r²SCAN gives a free-standing 0.61 nm diameter [110] nanowire of PtAl (P213) (14 atoms per repeat, as Al7Pt7) (remark: partly reconstructed from the ideal cut) a DOS at E_F of 0.462 states/(eV atom).

RPBE predicts that Au (gold) (remark: not checked against measurements) has a ballistic conductance per unit area across the (001) plane of 0.838 ×10¹⁵ S/m², a ballistic conductance per unit area across the (110) plane of 0.872 ×10¹⁵ S/m², a ballistic conductance per unit area across the (111) plane of 0.817 ×10¹⁵ S/m² and an orientation-averaged ballistic conductance per unit area of 0.850 ×10¹⁵ S/m².

r2SCAN with HSE06 band edges + a polaron self-interaction correction gives a Li dopant on a Si site in α-quartz silicon dioxide (P3_221) (with the pure elements as reservoirs) (remark: not checked against measurements) a formation energy ΔE_f with the Fermi level at the center of the bandgap of 8.96 eV and a lowest-formation-energy charge state at midgap of -2 e.

HSE gives P on Be's site in wurtzite BeO (P63mc) a r_min(P–O), charge state q = +3 of 1.54 angstrom, a phosphorus displacement from the lattice site in the +3 charge state of 0.01 angstrom, a r_min(P–O), charge state q = +1 of 1.65 angstrom, a phosphorus displacement from the lattice site in the +1 charge state of 0.12 angstrom, a r_min(P–O), charge state q = 0 of 1.71 angstrom and a phosphorus displacement from the lattice site in the 0 charge state of 0.41 angstrom.